C_i near SiO2/4H-SiC on the polar (0001) and (0001̄) faces (model 3), 4.9 Å into the amorphous SiO2 from interface 1, the Si face, (0001), of 4H-SiC against SiO2, bonded to 1 O + 1 Si at charge +2, bonded to 1 O + 2 Si at charge -1; HISS (remark: one site in one model; a metastable level in HSE06; includes a wider rearrangement of the stack; the defect moves or rebonds away from this site; not converged with the cell's size; its depth differs with its charge; the same calculation in HSE06 missed its lab check); Fermi level above the 4H-SiC VBM at which charge states +2 and +1 have equal formation energy: 0.60 eV